Relaxed structures from a DFT study of Re on Ta's site at the 1/2⟨111⟩ 71° mixed dislocation in Ta (Im-3m)

They can include metastable forms and reference structures, such as a clean host or a free molecule. Learned potentials proposed many of the starting structures, and made any amorphous part.

The defect in the dipole's cell (ReTa413), relaxed in PBEsol with the first 225 atoms held:
414
Lattice="30.8487 0 -0.4737 1.2608 27.9065 0.4453 0 0 8.5265" pbc="T T T"
Ta 18.21 3.347 -0.18
Ta 26.488 3.178 -0.105
Ta 22.396 5.496 -0.124
Ta 30.56 5.538 -0.113
Ta 26.447 7.771 -0.126
Ta 18.468 7.927 -0.065
Ta 14.782 10.532 0.032
Ta 14.874 15.332 0.028
Ta 7.152 10.682 0.148
Ta 10.999 13.112 0.087
Ta 3.541 8.005 0.234
Ta 10.897 8.396 0.165
Ta 4.018 3.467 0.433
Ta 8.194 5.916 0.442
Ta 8.321 1.388 0.553
Ta 16.731 1.161 0.71
Ta 12.544 3.618 0.685
Ta 20.988 3.244 0.791
Ta 25.112 5.465 0.83
Ta 16.938 5.655 0.817
Ta 29.119 7.811 0.797
Ta 29.246 3.231 0.864
Ta 21.11 7.844 0.857
Ta 17.312 10.373 0.935
Ta 13.34 8.198 1.018
Ta 13.573 13.009 0.996
Ta 13.613 17.757 0.997
Ta 9.647 20.142 1.04
Ta 13.698 22.417 1.038
Ta 9.606 24.735 1.019
Ta 5.402 26.893 0.951
Ta 6.077 8.172 1.098
Ta 9.707 10.812 1.052
Ta 9.69 15.467 1.05
Ta 13.751 26.983 1.077
Ta 2.459 5.63 1.303
Ta 2.677 1.157 1.415
Ta 6.875 3.611 1.431
Ta 11.108 1.388 1.567
Ta 19.551 1.027 1.691
Ta 15.388 3.482 1.689
Ta 11.217 5.923 1.664
Ta 23.741 3.183 1.763
Ta 27.831 5.48 1.782
Ta 19.676 5.563 1.765
Ta 23.771 7.785 1.788
Ta 19.88 10.25 1.843
Ta 15.867 8.04 1.885
Ta 8.526 8.387 1.937
Ta 16.119 12.861 1.906
Ta 16.213 17.662 1.913
Ta 8.203 26.988 1.936
Ta 12.26 10.707 1.957
Ta 8.401 13.1 2.016
Ta 12.291 15.434 1.957
Ta 8.356 17.796 2.011
Ta 12.322 20.127 1.968
Ta 16.417 22.349 1.992
Ta 8.263 22.433 1.974
Ta 12.353 24.729 1.994
Ta 4.626 10.489 2.079
Ta 16.543 26.885 2.065
Ta 0.925 7.888 2.187
Ta 1.184 3.33 2.306
Ta 5.258 5.752 2.266
Ta 5.515 1.293 2.397
Ta 9.711 3.66 2.478
Ta 13.907 1.295 2.568
Ta 26.488 3.178 2.737
Ta 18.21 3.347 2.662
Ta 22.396 5.496 2.718
Ta 30.56 5.538 2.73
Ta 14.147 5.773 2.69
Ta 26.447 7.771 2.716
Ta 18.468 7.927 2.778
Ta 14.782 10.532 2.874
Ta 10.998 13.112 2.929
Ta 14.874 15.332 2.871
Ta 10.988 17.809 2.925
Ta 14.983 20.069 2.899
Ta 10.982 22.448 2.926
Ta 6.848 24.683 2.892
Ta 10.978 27.022 2.926
Ta 10.897 8.396 3.007
Ta 7.152 10.682 2.99
Ta 15.106 24.668 2.965
Ta 3.541 8.005 3.076
Ta 4.018 3.467 3.275
Ta 8.194 5.916 3.284
Ta 8.321 1.388 3.396
Ta 12.544 3.618 3.527
Ta 16.731 1.161 3.552
Ta 20.988 3.244 3.633
Ta 29.119 7.81 3.639
Ta 29.246 3.231 3.706
Ta 25.112 5.465 3.672
Ta 16.938 5.655 3.659
Ta 21.11 7.844 3.699
Ta 17.312 10.373 3.777
Ta 13.573 13.009 3.838
Ta 13.613 17.757 3.839
Ta 5.402 26.893 3.793
Ta 6.078 8.172 3.94
Ta 13.341 8.199 3.86
Ta 9.707 10.812 3.894
Ta 9.69 15.466 3.893
Ta 9.647 20.142 3.882
Ta 13.698 22.417 3.88
Ta 9.606 24.735 3.861
Ta 13.751 26.983 3.919
Ta 2.459 5.63 4.145
Ta 2.677 1.157 4.257
Ta 6.875 3.611 4.273
Ta 11.108 1.388 4.409
Ta 19.551 1.027 4.533
Ta 15.388 3.482 4.531
Ta 11.216 5.923 4.506
Ta 23.74 3.183 4.605
Ta 27.831 5.48 4.624
Ta 19.676 5.563 4.607
Ta 23.771 7.785 4.63
Ta 15.867 8.04 4.727
Ta 19.88 10.25 4.685
Ta 16.119 12.861 4.748
Ta 8.527 8.387 4.779
Ta 12.26 10.707 4.799
Ta 12.291 15.434 4.799
Ta 16.213 17.662 4.755
Ta 12.322 20.127 4.81
Ta 16.417 22.349 4.834
Ta 8.263 22.433 4.816
Ta 12.353 24.729 4.836
Ta 8.203 26.988 4.778
Ta 4.626 10.489 4.921
Ta 8.401 13.1 4.858
Ta 8.356 17.796 4.853
Ta 16.543 26.885 4.907
Ta 0.925 7.888 5.029
Ta 1.184 3.33 5.148
Ta 5.258 5.752 5.108
Ta 5.515 1.293 5.239
Ta 9.711 3.66 5.32
Ta 13.907 1.295 5.41
Ta 18.21 3.347 5.504
Ta 14.147 5.773 5.532
Ta 26.488 3.178 5.58
Ta 22.396 5.496 5.561
Ta 30.56 5.538 5.572
Ta 26.447 7.771 5.558
Ta 18.468 7.927 5.62
Ta 14.782 10.532 5.716
Ta 14.874 15.332 5.713
Ta 14.984 20.069 5.741
Ta 6.848 24.683 5.734
Ta 10.897 8.396 5.849
Ta 7.152 10.682 5.833
Ta 10.999 13.113 5.771
Ta 10.988 17.809 5.767
Ta 10.982 22.448 5.768
Ta 15.106 24.668 5.807
Ta 10.978 27.022 5.768
Ta 3.541 8.005 5.918
Ta 4.018 3.467 6.117
Ta 8.194 5.916 6.127
Ta 8.321 1.388 6.238
Ta 16.731 1.161 6.394
Ta 12.544 3.618 6.369
Ta 20.988 3.244 6.476
Ta 29.246 3.231 6.548
Ta 25.112 5.465 6.514
Ta 16.938 5.655 6.501
Ta 21.11 7.843 6.541
Ta 29.119 7.811 6.482
Ta 17.312 10.373 6.619
Ta 5.402 26.893 6.635
Ta 13.341 8.198 6.702
Ta 9.707 10.812 6.736
Ta 13.573 13.009 6.68
Ta 9.69 15.467 6.735
Ta 13.613 17.757 6.681
Ta 9.647 20.142 6.724
Ta 13.698 22.417 6.722
Ta 9.606 24.735 6.703
Ta 6.077 8.172 6.782
Ta 13.751 26.983 6.761
Ta 2.459 5.63 6.987
Ta 2.677 1.157 7.099
Ta 6.875 3.611 7.115
Ta 11.108 1.388 7.251
Ta 11.217 5.923 7.347
Ta 19.551 1.027 7.376
Ta 23.741 3.183 7.447
Ta 15.388 3.482 7.373
Ta 19.676 5.563 7.45
Ta 27.831 5.48 7.467
Ta 23.771 7.785 7.473
Ta 19.88 10.25 7.527
Ta 15.867 8.04 7.57
Ta 8.527 8.387 7.621
Ta 12.26 10.707 7.641
Ta 16.119 12.861 7.591
Ta 12.291 15.434 7.642
Ta 16.213 17.662 7.598
Ta 8.203 26.988 7.62
Ta 8.401 13.1 7.7
Ta 8.356 17.796 7.695
Ta 12.322 20.127 7.653
Ta 16.417 22.349 7.676
Ta 8.263 22.433 7.659
Ta 12.353 24.729 7.678
Ta 16.543 26.885 7.75
Ta 4.626 10.49 7.763
Ta 0.925 7.888 7.871
Ta 1.184 3.33 7.99
Ta 5.258 5.752 7.95
Ta 5.515 1.293 8.081
Ta 9.712 3.66 8.162
Ta 13.907 1.295 8.252
Ta 14.147 5.772 8.374
Ta 10.988 17.809 8.61
Ta 14.983 20.069 8.584
Ta 10.982 22.448 8.611
Ta 6.848 24.683 8.577
Ta 15.106 24.668 8.65
Ta 10.978 27.022 8.611
Ta 22.346 0.927 -0.164
Ta 30.351 10.196 -0.192
Ta 30.265 14.945 -0.204
Ta 22.481 10.158 -0.084
Ta 26.401 12.454 -0.137
Ta 22.524 14.91 -0.081
Ta 30.688 1.017 -0.036
Ta 18.661 12.714 -0.027
Ta 19.151 22.258 0.099
Ta 3.279 12.801 0.207
Ta 23.544 24.296 0.231
Ta 19.362 26.752 0.204
Ta 27.773 26.512 0.362
Ta 27.862 21.965 0.468
Ta 25.117 0.887 0.829
Ta 25.104 10.107 0.831
Ta 28.999 12.509 0.765
Ta 25.099 14.819 0.821
Ta 28.956 17.211 0.767
Ta 25.2 19.542 0.765
Ta 21.22 12.582 0.885
Ta 17.434 15.199 0.941
Ta 21.316 17.386 0.884
Ta 17.625 19.984 0.98
Ta 5.535 22.376 1.026
Ta 1.217 24.439 0.954
Ta 5.828 12.969 1.111
Ta 5.738 17.719 1.105
Ta 1.694 19.915 1.148
Ta 21.938 22.139 1.067
Ta 17.88 24.567 1.094
Ta 2.086 10.319 1.183
Ta 1.964 15.119 1.177
Ta 22.187 26.619 1.189
Ta 26.382 24.242 1.278
Ta 30.57 26.612 1.362
Ta 30.832 22.15 1.486
Ta 27.735 10.119 1.744
Ta 27.688 14.815 1.738
Ta 31.47 17.434 1.671
Ta 27.89 0.921 1.821
Ta 23.802 12.486 1.798
Ta 19.978 15.054 1.85
Ta 23.835 17.22 1.803
Ta 27.576 19.496 1.758
Ta 20.229 19.873 1.877
Ta 4.058 24.584 1.924
Ta 4.317 20.027 2.042
Ta 0.727 12.636 2.146
Ta 4.515 15.278 2.081
Ta 24.865 21.994 2.089
Ta 20.701 24.432 2.067
Ta 24.989 26.521 2.188
Ta 29.21 24.283 2.327
Ta 30.267 14.945 2.641
Ta 30.005 19.742 2.647
Ta 22.345 0.928 2.679
Ta 30.351 10.194 2.651
Ta 26.401 12.451 2.704
Ta 26.389 17.114 2.699
Ta 30.688 1.018 2.807
Ta 22.481 10.158 2.758
Ta 18.661 12.714 2.816
Ta 22.522 14.911 2.759
Ta 18.781 17.54 2.822
Ta 22.76 19.723 2.751
Ta 2.562 26.755 2.815
Ta 2.788 22.284 2.926
Ta 19.151 22.257 2.94
Ta 3.28 12.8 3.05
Ta 7.091 15.407 2.989
Ta 3.159 17.597 3.044
Ta 6.974 20.103 2.959
Ta 19.362 26.751 3.046
Ta 23.546 24.294 3.075
Ta 27.774 26.513 3.205
Ta 27.88 21.972 3.321
Ta 29 12.507 3.609
Ta 28.947 17.223 3.601
Ta 25.215 19.53 3.609
Ta 25.118 0.886 3.671
Ta 25.105 10.105 3.673
Ta 21.22 12.584 3.728
Ta 25.094 14.809 3.666
Ta 21.315 17.385 3.728
Ta 17.434 15.199 3.782
Ta 17.628 19.984 3.823
Ta 1.221 24.443 3.796
Ta 5.741 17.719 3.948
Ta 21.932 22.143 3.907
Ta 5.535 22.377 3.869
Ta 17.881 24.566 3.936
Ta 2.085 10.319 4.025
Ta 5.829 12.969 3.953
Ta 1.965 15.116 4.021
Ta 1.705 19.913 3.989
Ta 22.189 26.617 4.031
Ta 26.381 24.236 4.118
Ta 30.571 26.61 4.205
Ta 30.831 22.158 4.329
Ta 31.471 17.429 4.513
Ta 27.735 10.119 4.588
Ta 23.803 12.483 4.64
Ta 27.69 14.814 4.578
Ta 23.835 17.223 4.644
Ta 27.89 0.919 4.663
Ta 19.977 15.054 4.693
Ta 27.593 19.482 4.657
Ta 20.233 19.874 4.723
Ta 4.059 24.584 4.767
Ta 4.514 15.278 4.924
Ta 4.319 20.027 4.884
Ta 24.835 21.988 4.93
Ta 20.699 24.435 4.91
Ta 0.728 12.639 4.988
Ta 24.992 26.516 5.031
Ta 29.201 24.276 5.17
Ta 22.346 0.927 5.521
Ta 30.352 10.196 5.493
Ta 26.401 12.453 5.547
Ta 30.259 14.955 5.486
Ta 26.381 17.099 5.546
Ta 30.028 19.746 5.491
Ta 30.688 1.017 5.648
Ta 22.481 10.158 5.6
Ta 22.524 14.913 5.602
Ta 22.775 19.725 5.593
Ta 18.662 12.714 5.658
Ta 18.784 17.54 5.665
Ta 2.564 26.755 5.657
Ta 7.091 15.407 5.831
Ta 6.974 20.103 5.801
Ta 2.787 22.284 5.768
Ta 19.152 22.257 5.783
Ta 3.281 12.799 5.892
Ta 3.157 17.597 5.887
Ta 23.546 24.294 5.915
Ta 19.361 26.752 5.889
Ta 27.773 26.509 6.047
Ta 27.905 21.913 6.206
Ta 28.999 12.51 6.45
Ta 25.118 0.885 6.513
Ta 25.105 10.107 6.516
Ta 25.094 14.81 6.513
Ta 28.933 17.253 6.458
Ta 25.264 19.539 6.476
Ta 21.221 12.584 6.569
Ta 17.434 15.199 6.625
Ta 21.318 17.391 6.568
Ta 1.219 24.442 6.636
Ta 17.623 19.984 6.664
Ta 21.934 22.14 6.748
Ta 5.535 22.376 6.711
Ta 5.829 12.97 6.796
Ta 5.739 17.72 6.79
Ta 1.704 19.911 6.839
Ta 17.882 24.566 6.778
Ta 2.085 10.319 6.867
Ta 1.962 15.115 6.86
Ta 22.187 26.618 6.873
Ta 26.387 24.227 6.96
Ta 30.569 26.609 7.046
Ta 30.841 22.159 7.172
Ta 27.735 10.12 7.429
Ta 27.69 14.824 7.423
Ta 31.467 17.432 7.356
Ta 27.889 0.919 7.505
Ta 23.802 12.486 7.483
Ta 19.978 15.055 7.534
Ta 23.841 17.222 7.486
Re 27.592 19.44 7.465
Ta 20.226 19.874 7.561
Ta 4.057 24.583 7.609
Ta 4.321 20.027 7.728
Ta 0.727 12.638 7.829
Ta 4.513 15.279 7.766
Ta 24.82 22.007 7.77
Ta 20.699 24.433 7.752
Ta 24.991 26.516 7.871
Ta 29.204 24.275 8.012
Ta 29.961 19.747 8.307
Ta 26.401 17.146 8.375
Ta 22.759 19.719 8.426
Ta 18.783 17.54 8.507
Ta 2.562 26.754 8.499
Ta 6.975 20.103 8.644
Ta 2.79 22.282 8.613
Ta 7.091 15.407 8.673
Ta 3.157 17.601 8.731

The defect in the dipole's cell (ReTa413), relaxed in PBEsol with the first 225 atoms held:
414
Lattice="30.8487 0 -0.4737 1.2608 27.9065 0.4453 0 0 8.5265" pbc="T T T"
Ta 30.353 10.195 -0.191
Ta 22.396 5.496 -0.124
Ta 30.56 5.538 -0.113
Ta 26.447 7.771 -0.126
Ta 18.468 7.927 -0.065
Ta 22.48 10.155 -0.084
Ta 14.782 10.532 0.032
Ta 14.874 15.332 0.028
Ta 7.152 10.682 0.148
Ta 10.999 13.112 0.087
Ta 7.092 15.407 0.147
Ta 3.541 8.005 0.234
Ta 10.897 8.396 0.165
Ta 3.28 12.8 0.208
Ta 4.018 3.467 0.433
Ta 8.194 5.916 0.442
Ta 8.321 1.388 0.553
Ta 12.544 3.618 0.685
Ta 25.112 5.465 0.83
Ta 16.938 5.655 0.817
Ta 29.119 7.811 0.797
Ta 25.105 10.104 0.831
Ta 21.11 7.844 0.857
Ta 17.312 10.373 0.935
Ta 13.34 8.198 1.018
Ta 13.573 13.009 0.996
Ta 13.613 17.757 0.997
Ta 9.647 20.142 1.04
Ta 5.534 22.376 1.026
Ta 9.606 24.735 1.019
Ta 5.402 26.893 0.951
Ta 6.077 8.172 1.098
Ta 9.707 10.812 1.052
Ta 5.829 12.969 1.112
Ta 9.69 15.467 1.05
Ta 5.74 17.719 1.105
Ta 13.751 26.983 1.077
Ta 2.086 10.318 1.183
Ta 2.459 5.63 1.303
Ta 2.677 1.157 1.415
Ta 6.875 3.611 1.431
Ta 11.108 1.388 1.567
Ta 15.388 3.482 1.689
Ta 11.217 5.923 1.664
Ta 27.736 10.117 1.745
Ta 27.831 5.48 1.782
Ta 19.676 5.563 1.765
Ta 23.771 7.785 1.788
Ta 19.88 10.25 1.843
Ta 15.867 8.04 1.885
Ta 8.526 8.387 1.937
Ta 16.119 12.861 1.906
Ta 8.203 26.988 1.936
Ta 12.26 10.707 1.957
Ta 8.401 13.1 2.016
Ta 12.291 15.434 1.957
Ta 8.356 17.796 2.011
Ta 12.322 20.127 1.968
Ta 8.263 22.433 1.974
Ta 12.353 24.729 1.994
Ta 4.626 10.489 2.079
Ta 0.728 12.636 2.148
Ta 4.515 15.278 2.082
Ta 0.925 7.888 2.187
Ta 1.184 3.33 2.306
Ta 5.258 5.752 2.266
Ta 5.515 1.293 2.397
Ta 9.711 3.66 2.478
Ta 13.907 1.295 2.568
Ta 22.396 5.496 2.718
Ta 30.56 5.538 2.73
Ta 14.147 5.773 2.69
Ta 26.447 7.771 2.716
Ta 30.353 10.195 2.651
Ta 18.468 7.927 2.778
Ta 22.48 10.155 2.758
Ta 14.782 10.532 2.874
Ta 10.998 13.112 2.929
Ta 14.874 15.332 2.871
Ta 10.988 17.809 2.925
Ta 10.982 22.448 2.926
Ta 6.848 24.683 2.892
Ta 10.978 27.022 2.926
Ta 10.897 8.396 3.007
Ta 7.152 10.682 2.99
Ta 7.092 15.407 2.989
Ta 6.974 20.103 2.959
Ta 3.541 8.005 3.076
Ta 3.28 12.8 3.051
Ta 4.018 3.467 3.275
Ta 8.194 5.916 3.284
Ta 8.321 1.388 3.396
Ta 12.544 3.618 3.527
Ta 29.119 7.81 3.639
Ta 25.112 5.465 3.672
Ta 16.938 5.655 3.659
Ta 21.11 7.844 3.699
Ta 25.105 10.104 3.673
Ta 17.312 10.373 3.777
Ta 13.573 13.009 3.838
Ta 13.613 17.757 3.839
Ta 5.402 26.893 3.793
Ta 6.078 8.172 3.94
Ta 13.341 8.199 3.86
Ta 9.707 10.812 3.894
Ta 9.69 15.466 3.893
Ta 5.74 17.719 3.947
Ta 9.647 20.142 3.882
Ta 5.534 22.376 3.869
Ta 9.606 24.735 3.861
Ta 13.751 26.983 3.919
Ta 2.086 10.318 4.026
Ta 5.829 12.969 3.954
Ta 2.459 5.63 4.145
Ta 2.677 1.157 4.257
Ta 6.875 3.611 4.273
Ta 11.108 1.388 4.409
Ta 15.388 3.482 4.531
Ta 11.216 5.923 4.506
Ta 27.831 5.48 4.624
Ta 19.676 5.563 4.607
Ta 23.771 7.785 4.63
Ta 27.736 10.117 4.587
Ta 15.867 8.04 4.727
Ta 19.88 10.25 4.685
Ta 16.119 12.861 4.748
Ta 8.527 8.387 4.779
Ta 12.26 10.707 4.799
Ta 12.291 15.434 4.799
Ta 12.322 20.127 4.81
Ta 8.263 22.433 4.816
Ta 12.353 24.729 4.836
Ta 8.203 26.988 4.778
Ta 4.626 10.489 4.921
Ta 8.401 13.1 4.858
Ta 4.515 15.278 4.924
Ta 8.356 17.796 4.853
Ta 0.925 7.888 5.029
Ta 0.728 12.636 4.99
Ta 1.184 3.33 5.148
Ta 5.258 5.752 5.108
Ta 5.515 1.293 5.239
Ta 9.711 3.66 5.32
Ta 13.907 1.295 5.41
Ta 14.147 5.773 5.532
Ta 30.353 10.195 5.493
Ta 22.396 5.496 5.561
Ta 30.56 5.538 5.572
Ta 26.447 7.771 5.558
Ta 18.468 7.927 5.62
Ta 22.48 10.155 5.601
Ta 14.782 10.532 5.716
Ta 14.874 15.332 5.713
Ta 6.848 24.683 5.734
Ta 10.897 8.396 5.849
Ta 7.152 10.682 5.833
Ta 10.999 13.113 5.771
Ta 7.092 15.407 5.831
Ta 10.988 17.809 5.767
Ta 6.974 20.103 5.801
Ta 10.982 22.448 5.768
Ta 10.978 27.022 5.768
Ta 3.541 8.005 5.918
Ta 3.28 12.8 5.893
Ta 4.018 3.467 6.117
Ta 8.194 5.916 6.127
Ta 8.321 1.388 6.238
Ta 12.544 3.618 6.369
Ta 25.112 5.465 6.514
Ta 16.938 5.655 6.501
Ta 21.11 7.843 6.541
Ta 29.119 7.811 6.482
Ta 25.105 10.104 6.515
Ta 17.312 10.373 6.619
Ta 5.402 26.893 6.635
Ta 13.341 8.198 6.702
Ta 9.707 10.812 6.736
Ta 13.573 13.009 6.68
Ta 9.69 15.467 6.735
Ta 13.613 17.757 6.681
Ta 9.647 20.142 6.724
Ta 5.534 22.376 6.711
Ta 9.606 24.735 6.703
Ta 6.077 8.172 6.782
Ta 5.829 12.969 6.796
Ta 5.74 17.719 6.789
Ta 13.751 26.983 6.761
Ta 2.086 10.318 6.868
Ta 2.459 5.63 6.987
Ta 2.677 1.157 7.099
Ta 6.875 3.611 7.115
Ta 11.108 1.388 7.251
Ta 11.217 5.923 7.347
Ta 15.388 3.482 7.373
Ta 19.676 5.563 7.45
Ta 27.736 10.117 7.43
Ta 27.831 5.48 7.467
Ta 23.771 7.785 7.473
Ta 19.88 10.25 7.527
Ta 15.867 8.04 7.57
Ta 8.527 8.387 7.621
Ta 12.26 10.707 7.641
Ta 16.119 12.861 7.591
Ta 12.291 15.434 7.642
Ta 8.203 26.988 7.62
Ta 8.401 13.1 7.7
Ta 8.356 17.796 7.695
Ta 12.322 20.127 7.653
Ta 8.263 22.433 7.659
Ta 12.353 24.729 7.678
Ta 4.626 10.49 7.763
Ta 0.728 12.636 7.832
Ta 4.515 15.278 7.767
Ta 0.925 7.888 7.871
Ta 1.184 3.33 7.99
Ta 5.258 5.752 7.95
Ta 5.515 1.293 8.081
Ta 9.712 3.66 8.162
Ta 13.907 1.295 8.252
Ta 14.147 5.772 8.374
Ta 10.988 17.809 8.61
Ta 6.974 20.103 8.643
Ta 10.982 22.448 8.611
Ta 6.848 24.683 8.577
Ta 10.978 27.022 8.611
Ta 22.34 0.93 -0.174
Ta 18.208 3.349 -0.181
Ta 30.263 14.93 -0.192
Ta 26.489 3.173 -0.109
Ta 26.397 12.451 -0.131
Ta 22.53 14.929 -0.076
Ta 26.396 17.12 -0.114
Ta 30.686 1.011 -0.04
Ta 18.664 12.717 -0.026
Ta 19.143 22.256 0.096
Ta 23.53 24.267 0.168
Ta 19.347 26.758 0.193
Ta 27.756 26.507 0.342
Ta 27.738 21.974 0.386
Ta 16.726 1.164 0.708
Ta 25.115 0.884 0.819
Ta 20.988 3.247 0.787
Ta 28.996 12.502 0.771
Ta 25.092 14.82 0.838
Ta 28.955 17.202 0.774
Ta 25.259 19.564 0.776
Ta 29.246 3.225 0.863
Ta 21.222 12.589 0.887
Ta 17.44 15.201 0.942
Ta 21.336 17.407 0.891
Ta 1.197 24.43 0.946
Ta 17.634 19.98 0.984
Ta 13.696 22.413 1.038
Ta 21.902 22.159 1.068
Ta 17.872 24.566 1.089
Ta 1.967 15.108 1.18
Ta 1.724 19.903 1.163
Ta 22.174 26.623 1.167
Ta 26.351 24.25 1.251
Ta 30.558 26.602 1.351
Ta 30.79 22.143 1.475
Ta 19.547 1.033 1.684
Ta 27.683 14.812 1.749
Ta 31.485 17.408 1.681
Ta 27.89 0.918 1.815
Ta 23.743 3.183 1.758
Ta 23.8 12.488 1.802
Ta 23.854 17.245 1.813
Ta 27.624 19.512 1.8
Ta 19.987 15.063 1.854
Ta 16.221 17.659 1.915
Ta 20.246 19.88 1.887
Ta 4.049 24.58 1.921
Ta 4.325 20.03 2.05
Ta 24.794 22.014 2.007
Ta 16.413 22.343 1.992
Ta 20.677 24.445 2.053
Ta 16.535 26.886 2.061
Ta 24.973 26.527 2.164
Ta 29.185 24.288 2.303
Ta 30.263 14.931 2.649
Ta 22.343 0.937 2.666
Ta 26.49 3.176 2.733
Ta 18.209 3.35 2.66
Ta 26.398 12.45 2.712
Ta 26.394 17.122 2.732
Ta 30.054 19.709 2.684
Ta 30.689 1.013 2.803
Ta 18.664 12.718 2.816
Ta 22.529 14.924 2.766
Ta 18.796 17.543 2.826
Ta 22.794 19.747 2.758
Ta 2.556 26.749 2.81
Ta 14.987 20.063 2.901
Ta 2.772 22.285 2.924
Ta 19.146 22.257 2.943
Ta 23.52 24.303 3.031
Ta 15.102 24.665 2.964
Ta 19.346 26.76 3.035
Ta 3.168 17.592 3.051
Ta 27.813 21.994 3.247
Ta 27.762 26.518 3.19
Ta 16.724 1.167 3.549
Ta 20.989 3.248 3.631
Ta 28.996 12.503 3.613
Ta 28.952 17.204 3.613
Ta 25.244 19.584 3.632
Ta 25.117 0.89 3.664
Ta 29.246 3.225 3.706
Ta 21.222 12.586 3.729
Ta 25.092 14.821 3.682
Ta 21.336 17.403 3.735
Ta 17.44 15.202 3.784
Ta 17.635 19.979 3.827
Ta 1.2 24.432 3.786
Ta 21.927 22.152 3.903
Ta 13.697 22.413 3.88
Ta 17.871 24.567 3.932
Ta 1.967 15.108 4.023
Ta 1.721 19.906 4.006
Ta 22.172 26.634 4.009
Ta 26.345 24.247 4.09
Ta 30.561 26.605 4.198
Ta 30.792 22.144 4.312
Ta 19.543 1.037 4.525
Ta 31.483 17.409 4.524
Ta 23.743 3.184 4.601
Ta 23.8 12.49 4.646
Ta 27.683 14.815 4.59
Ta 27.622 19.506 4.64
Ta 27.887 0.915 4.655
Ta 19.986 15.06 4.695
Ta 23.854 17.248 4.652
Ta 20.25 19.882 4.73
Ta 16.222 17.659 4.758
Ta 16.415 22.342 4.833
Ta 4.049 24.58 4.763
Ta 4.324 20.029 4.891
Ta 20.676 24.446 4.891
Ta 16.536 26.886 4.904
Ta 24.782 22.053 4.958
Ta 24.981 26.529 5.009
Ta 29.178 24.282 5.146
Ta 22.343 0.932 5.509
Ta 18.209 3.349 5.503
Ta 30.263 14.928 5.491
Ta 30.049 19.717 5.523
Ta 30.685 1.011 5.645
Ta 26.49 3.175 5.577
Ta 26.397 12.451 5.553
Ta 22.53 14.93 5.61
Ta 26.388 17.136 5.574
Ta 22.797 19.737 5.607
Ta 18.664 12.718 5.659
Ta 18.8 17.544 5.669
Ta 14.988 20.063 5.743
Ta 2.556 26.75 5.654
Ta 2.772 22.286 5.765
Ta 19.154 22.257 5.785
Ta 15.102 24.665 5.806
Ta 3.168 17.592 5.892
Ta 23.486 24.343 5.861
Ta 19.347 26.759 5.878
Ta 27.751 26.503 6.036
Ta 27.831 21.974 6.094
Ta 16.725 1.165 6.392
Ta 25.117 0.885 6.504
Ta 20.989 3.245 6.473
Ta 29.246 3.225 6.548
Ta 28.996 12.502 6.454
Ta 25.093 14.822 6.523
Ta 28.956 17.197 6.452
Ta 25.26 19.633 6.511
Ta 21.223 12.589 6.571
Ta 17.441 15.203 6.626
Ta 21.338 17.404 6.58
Ta 1.196 24.432 6.63
Ta 17.637 19.981 6.669
Ta 21.96 22.156 6.746
Ta 13.697 22.412 6.722
Ta 1.721 19.905 6.847
Ta 17.872 24.566 6.773
Ta 1.967 15.109 6.864
Ta 26.283 24.179 6.94
Ta 22.168 26.631 6.858
Ta 30.556 26.599 7.037
Ta 30.791 22.143 7.159
Ta 19.545 1.032 7.369
Ta 23.742 3.182 7.443
Ta 27.683 14.813 7.432
Ta 31.486 17.409 7.366
Ta 27.886 0.911 7.496
Ta 23.801 12.489 7.487
Ta 19.988 15.062 7.538
Ta 23.859 17.263 7.497
Ta 27.656 19.472 7.473
Ta 16.222 17.66 7.599
Ta 20.255 19.883 7.572
Ta 4.048 24.58 7.605
Ta 4.323 20.029 7.733
Re 24.702 22.064 7.742
Ta 16.414 22.342 7.675
Ta 20.68 24.439 7.735
Ta 16.534 26.886 7.745
Ta 24.976 26.524 7.848
Ta 29.171 24.274 7.99
Ta 30.057 19.715 8.374
Ta 18.798 17.545 8.511
Ta 22.808 19.774 8.455
Ta 2.555 26.749 8.496
Ta 14.988 20.062 8.585
Ta 2.771 22.285 8.608
Ta 15.103 24.665 8.648
Ta 3.168 17.591 8.735
